crystal & space group & system & experiment & method & remark & heat of formation [eV atom⁻¹] \\
\hline
CuAlC2O6 & No. 148 & - & - & r²SCAN & doubtful: it includes the strain energy of another functional's geometry & -1.71 \\
GdTc4Al8 & I4/mmm & - & - & PBE+U & - & -0.43 \\
Au4Al5Sn3 & P-42m & - & - & r2SCAN+SOC & doubtful: it includes the strain energy of another functional's geometry & -0.30 \\
KCoO2 & No. 122 & - & - & GGA-PBE & - & -1.24 \\
MgTi11Si8 & No. 83 & - & - & AM05 & doubtful: it includes the strain energy of another functional's geometry & -0.79 \\
ordered CrSe0.5Te0.5 & No. 99 & - & - & MACE-MPA-0 (machine-learned potential) & doubtful: it includes the strain energy of another functional's geometry & -0.17 \\
WCo3Si8 & No. 65 & - & - & PET-OMat-S (machine-learned potential) & - & -0.22 \\
Al2GeSiO7 & No. 8 & - & - & r2SCAN+D3(BJ)-ATM & - & -2.80 \\
Hf3TiVN5 & No. 44 & - & - & GGA-PBE & doubtful & -1.57 \\
Ti2PtAu & No. 123 & - & - & SCAN & doubtful: it includes the strain energy of another functional's geometry & -0.87 \\
In3Ga2AlSb6 & No. 8 & - & - & MACE-MPA-0 (machine-learned potential) & - & -0.13 \\
AgHF2 & No. 166 & - & - & PBE+D4 & - & -1.27 \\
NbAs2 & No. 12 & - & - & GGA-PBEsol & doubtful: it includes the strain energy of another functional's geometry & -0.57 \\
PbGe7 & No. 121 & - & - & GGA-PBEsol & doubtful: it includes the strain energy of another functional's geometry & 0.10 \\
AgPb3 & No. 221 & - & - & PET-MAD-S 1.6 (machine-learned potential) & - & 0.10 \\
CaPbHf2O6 & No. 25 & - & - & SevenNet-l3i5 (machine-learned potential) & - & -2.93 \\
NbMo5N6 & C2/m & - & - & PET-OMat-S (machine-learned potential) & - & -0.56 \\
Sn2GeSeTe2 & No. 11 & - & - & GGA-PBE & - & -0.25 \\
La2YScO6 & No. 38 & - & - & GGA-PBEsol & doubtful & -3.56 \\
Ge2InSbTe5 & No. 164 & P-3m1-type order, 33% pairs of dissimilar atoms & - & rev-vdW-DF2 & - & -0.13 \\
HfNbO4 & No. 115 & - & - & BLYP & - & -3.00 \\
Li4Fe3CoO8 & No. 12 & - & - & PBE+U & - & -1.90 \\
NaLi2Sb & No. 225 & - & - & r²SCAN & - & -0.69 \\
Ru3Ir2Co & No. 164 & - & - & PW91 & doubtful: it includes the strain energy of another functional's geometry & 0.10 \\
CsInNb2O7 & No. 123 & - & - & GGA-PBEsol & - & -2.21 \\
Mg6AuCu & No. 123 & - & - & PET-OMat-S (machine-learned potential) & - & -0.16 \\
SrAl2B2O7 & No. 155 & - & - & rSCAN & - & -3.06 \\
ZrReS4 & No. 187 & - & - & GGA-PBE & doubtful: it includes the strain energy of another functional's geometry & -0.80 \\
TiGeSi4N8 & Pm & - & - & PET-MAD-S 1.6 (machine-learned potential) & - & -1.13 \\
ordered ZnTe0.5S0.5 & No. 8 & - & - & rev-vdW-DF2 & doubtful: it includes the strain energy of another functional's geometry & -0.61 \\
rutile-type ZrO2 & - & - & ZrO2 (monoclinic, P21/c): formation enthalpy = -1101 kJ/mol & GGA-PBE & doubtful: it includes the strain energy of another functional's geometry & -3.41 \\
Ge2Si5C5 & No. 8 & - & - & r²SCAN & doubtful: it includes the strain energy of another functional's geometry & 0.58 \\